Mg$_{2}$Sc$_{6}$CN (space group #225) by r²SCAN → shortest Sc–N bond length 2.27 Å, shortest Sc–C bond length 2.29 Å, shortest Sc–Mg bond length 3.23 Å
Au$_{6}$ScY$_{2}$ (space group #12) by r²SCAN → closest Au–Au contact distance 2.92 Å, shortest Sc–Au bond length 2.94 Å, shortest Y–Au bond length 2.97 Å
Ca$_{3}$NaCs$_{4}$Br$_{12}$ (space group #229) by r²SCAN+rVV10 → shortest Ca–Br bond length 2.81 Å, shortest Na–Br bond length 2.84 Å, shortest Cs–Br bond length 3.99 Å
C$_{14}$H$_{16}$O$_{3}$ (space group #11) by r²SCAN+rVV10 → shortest C–H bond length 1.08 Å, shortest C–O bond length 1.23 Å, closest C–C contact distance 1.35 Å
K$_{2}$RbBr$_{3}$ (space group #164) by r²SCAN+rVV10 → shortest K–Br bond length 3.28 Å, shortest Rb–Br bond length 3.40 Å
TiCrBa$_{2}$Se$_{6}$ (space group #164) by r²SCAN+rVV10 → shortest Cr–Se bond length 2.52 Å, shortest Ti–Se bond length 2.54 Å, shortest Ba–Se bond length 3.48 Å
AgBiAuTe3 (space group P21/m) by r²SCAN+rVV10 → shortest Au–Te bond length 2.68 Å, shortest Ag–Te bond length 2.83 Å, shortest Bi–Te bond length 2.97 Å
C12H24Si3 (space group Fdd2) by r²SCAN+rVV10 → shortest C–H bond length 1.09 Å, closest C–C contact distance 1.22 Å, shortest Si–C bond length 1.83 Å
C$_{15}$H$_{21}$NO$_{3}$ (space group #4) by r²SCAN+rVV10 → shortest C–H bond length 1.08 Å, shortest C–O bond length 1.37 Å, closest C–C contact distance 1.39 Å, shortest C–N bond length 1.46 Å
ScLa$_{3}$Te$_{4}$ (space group #65) by r²SCAN+rVV10 → shortest Sc–Te bond length 3.03 Å, shortest La–Te bond length 3.17 Å
BiK$_{3}$S$_{3}$ (space group #198) by r²SCAN+rVV10 → shortest Bi–S bond length 2.55 Å, shortest K–S bond length 3.12 Å
ZrInRbBr$_{6}$ (space group #163) by r²SCAN+rVV10 → shortest Zr–Br bond length 2.64 Å, shortest In–Br bond length 3.22 Å, shortest Rb–Br bond length 3.36 Å